Computed values

| Compound | Space group | Functional | Formation enthalpy [eV per atom] | measured |
|---|---|---|---|---|
| β-KBiSe₂ | - | AM05 | -0.8 | - |
| red bronze KMo3O9 | C2/m | B3LYP | -2.2 | - |
| α-manganese sulfate | - | DFT-r2SCAN | -1.7 | formation enthalpy -254.6 kcal/mol (298 K, evaluated from literature data) |
| hexagonal Sc3In | P63/mmc | optB86b-vdW | -0.3 | - |
| Ba₃Ho₂P₄S₁₆ | Pbcn | r²SCAN+D4 | -1.4 | - |
| bismuth oxyiodate | Pca2₁ | r²SCAN+rVV10 | -0.9 | - |
| thallium lead iodide | Cmcm | r²SCAN+rVV10, corrected for spin-orbit coupling | -0.6 | - |
| tetragonal strontium molybdate | - | r²SCANh | -2.7 | formation enthalpy -1549.3 kJ/mol (tetragonal, 298 K) |